Simulation summary

At the r²SCAN level, BaHI (P4/nmm) shows a reciprocal of the direction-averaged inverse hole effective mass of 0.728 m0.

At the PBEsol+U level, ordered Sr₀.₅Ba₀.₅Mg₂Sb₂ (P2/m) shows a reciprocal of the direction-averaged inverse hole effective mass of 0.217 m0.